Calculated properties

Sc3AsS2Se4 (Cm), +0.75% uniaxial strain along [010] | MACE-MPA-0+D3(BJ) (machine-learned potential) (remark: without LO-TO splitting) | maximum zone-center phonon frequency (no LO-TO splitting): 299 cm-1
InIrFeHf (F-43m), -1.2% biaxial strain in the (110) plane | r²SCAN (remark: without LO-TO splitting) | maximum zone-center phonon frequency (no LO-TO splitting): 233 cm-1
W3Ta2Ti (P-3m1) | EAM (force field) (remark: without LO-TO splitting) | maximum zone-center phonon frequency (no LO-TO splitting): 266 cm-1
thortveitite-type In2Ge2O7 | r2SCAN+D3(BJ) (remark: without LO-TO splitting) | maximum zone-center phonon frequency (no LO-TO splitting): 1027 cm-1